crystal  symmetry  case  functional  remark  result
Ru7Sc4Ge6  Im-3m, cubic  substitutional manganese impurity at the ruthenium site (6-fold site), 1 in every 14 substituted  HSE06 hybrid DFT  -  electronic density of states near the Fermi level (within about 0.4 eV) 0.481 states/eV per atom; spin polarization P close to the Fermi level 7.72 %; highest spin magnetic moment among all atomic sites 3.626 μ_B
Al2CoIr2MnTi2  P-4m2, tetragonal  -  DFT (PBEsol)  -  electronic density of states near the Fermi level (within about 0.4 eV) 0.504 states/eV per atom; spin polarization P close to the Fermi level 19.63 %; highest spin magnetic moment among all atomic sites 0.296 μ_B
NbSe2  P6_3/mmc, hexagonal  substitutional ruthenium impurity at the niobium site (site 2 of 2), 1 in every 16 substituted  HSE06+D3(BJ)  doubtful: the cells may differ in a second way, such as a distortion that only some of them made, so their differences needn't come from the stated change  electronic density of states near the Fermi level (within about 0.4 eV) 0.364 states/eV per atom
Sr2AuGe3  Fmmm  neutral Au vacancy, 24-atom cell  HSE06 hybrid DFT  -  electronic density of states near the Fermi level (within about 0.4 eV) 0.220 states/eV per atom
In2RuHf6  P-62m, hexagonal  substitutional zinc impurity at the indium site, 1 in every 6 substituted  r2SCAN meta-GGA  -  electronic density of states near the Fermi level (within about 0.4 eV) 0.978 states/eV per atom
Mg8SbAs3N2  Amm2, orthorhombic  -  HSE06 hybrid DFT  -  electronic density of states near the Fermi level (within about 0.4 eV) 0.358 states/eV per atom
WTa2Zr2C5  C2/m, monoclinic  substitutional hafnium impurity at the zirconium site, 1 in every 6 substituted  r2SCAN meta-GGA  -  electronic density of states near the Fermi level (within about 0.4 eV) 0.261 states/eV per atom
Co21B6Ge2  Fm-3m, cubic  -  r2SCAN meta-GGA  -  electronic density of states near the Fermi level (within about 0.4 eV) 0.868 states/eV per atom; spin polarization P close to the Fermi level -55.65 %; highest spin magnetic moment among all atomic sites 1.960 μ_B
SnLaMg  I4/mmm, tetragonal  -  DFT (PBEsol)  doubtful: the average over energy may be far from the value at the Fermi level itself, and can even change the other way  electronic density of states near the Fermi level (within about 0.4 eV) 0.531 states/eV per atom
TaIr  Pmma  Nb substituting for Ta (site 2 of 2), 4.17% Nb  optB88-vdW  doubtful: the cells may differ in a second way, such as a distortion that only some of them made, so their differences needn't come from the stated change  electronic density of states near the Fermi level (within about 0.4 eV) 0.662 states/eV per atom
Pd5Co4Fe  Pmmm, orthorhombic  -  r2SCAN meta-GGA  -  electronic density of states near the Fermi level (within about 0.4 eV) 0.804 states/eV per atom; spin polarization P close to the Fermi level -67.27 %; highest spin magnetic moment among all atomic sites 3.199 μ_B
V5Se4  I4/m, tetragonal  substitutional silicon impurity at the vanadium site (12-fold site), 20% Si-doped  DFT (PBEsol)  -  electronic density of states near the Fermi level (within about 0.4 eV) 0.697 states/eV per atom
Fe2Y3B2N3  I4/mmm, tetragonal  neutral iron-site vacancy, 50-site supercell  DFT (PBEsol)  -  electronic density of states near the Fermi level (within about 0.4 eV) 0.316 states/eV per atom; spin polarization P close to the Fermi level -16.19 %; total magnetic moment per cell 8.676 μ_B; highest spin magnetic moment among all atomic sites 1.315 μ_B
TiAl3-type Pd3In  I4/mmm  Li substituting for In, 1 in 8  rMS-RPBEl  -  electronic density of states near the Fermi level (within about 0.4 eV) 0.756 states/eV per atom
SiBi3O7  P6_3, hexagonal  neutral oxygen-site vacancy (3-fold site), 44-site supercell  r2SCAN+rVV10  -  electronic density of states near the Fermi level (within about 0.4 eV) 0.304 states/eV per atom
Ca2IrSn8  P4/mmm  -  r2SCAN meta-GGA  -  electronic density of states near the Fermi level (within about 0.4 eV) 0.355 states/eV per atom
Ni4Co2FeMn  P4mm, tetragonal  -  optPBE-vdW  -  electronic density of states near the Fermi level (within about 0.4 eV) 1.118 states/eV per atom; spin polarization P close to the Fermi level -0.88 %; highest spin magnetic moment among all atomic sites 2.855 μ_B
SnAu2Mg4  R-3m, rhombohedral  neutral magnesium-site vacancy (11-fold site), 28-site supercell  AM05  -  electronic density of states near the Fermi level (within about 0.4 eV) 0.357 states/eV per atom
AlPtCa  P4/nmm, tetragonal  -  DFT (PBEsol)  -  electronic density of states near the Fermi level (within about 0.4 eV) 0.519 states/eV per atom
W3V2N5  Cm, monoclinic  -  vdW-DF3-opt1  -  electronic density of states near the Fermi level (within about 0.4 eV) 0.515 states/eV per atom
La3SnO2  I4/mmm  H substituting for O, 1 in 10  DFT (PBEsol)  -  electronic density of states near the Fermi level (within about 0.4 eV) 0.502 states/eV per atom
Pd3ScCa2As4  P-4m2, tetragonal  neutral palladium-site vacancy (8-fold site), 40-site supercell  TM  -  electronic density of states near the Fermi level (within about 0.4 eV) 0.404 states/eV per atom
Rh3YB2  P6/mmm, hexagonal  -  r2SCAN meta-GGA  -  electronic density of states near the Fermi level (within about 0.4 eV) 0.358 states/eV per atom
NiIrMnV  Pmmm, orthorhombic  -  r2SCAN meta-GGA  doubtful  electronic density of states near the Fermi level (within about 0.4 eV) 0.779 states/eV per atom; spin polarization P close to the Fermi level -34.41 %; highest spin magnetic moment among all atomic sites 3.413 μ_B
NiPdSi2  P2_1/m, monoclinic  -  optB86b-vdW  -  electronic density of states near the Fermi level (within about 0.4 eV) 0.311 states/eV per atom
VTi3C2N2  Cm, monoclinic  -  r2SCAN meta-GGA  -  electronic density of states near the Fermi level (within about 0.4 eV) 0.407 states/eV per atom
ordered Ba0.5Sr0.5Al2  F-43m, cubic  neutral barium-site vacancy, 24-site supercell  r2SCAN meta-GGA  -  electronic density of states near the Fermi level (within about 0.4 eV) 0.506 states/eV per atom
trigonal Ti2C  R-3m, rhombohedral  substitutional fluorine impurity at the carbon site, 1 in every 12 substituted  r2SCAN meta-GGA  -  electronic density of states near the Fermi level (within about 0.4 eV) 0.691 states/eV per atom
Ir3Fe  Pm-3m, cubic  substitutional cadmium impurity at the iron site, 1 in every 8 substituted  HSE06 hybrid DFT  -  electronic density of states near the Fermi level (within about 0.4 eV) 0.665 states/eV per atom; spin polarization P close to the Fermi level 10.50 %; highest spin magnetic moment among all atomic sites 3.577 μ_B
Ni3La4Sb8  P-4m2, tetragonal  neutral lanthanum-site vacancy (13-fold site), 30-site supercell  HSE06 hybrid DFT  -  electronic density of states near the Fermi level (within about 0.4 eV) 0.403 states/eV per atom
Pd6FeCr  P4/mmm, tetragonal  -  r2SCAN meta-GGA  -  electronic density of states near the Fermi level (within about 0.4 eV) 1.032 states/eV per atom; spin polarization P close to the Fermi level 16.15 %; highest spin magnetic moment among all atomic sites 3.532 μ_B
Bi5La3Mg  P6_3/mcm, hexagonal  substitutional cadmium impurity at the bismuth site (8-fold site), 1 in every 20 substituted  HSE06 hybrid DFT  -  electronic density of states near the Fermi level (within about 0.4 eV) 0.459 states/eV per atom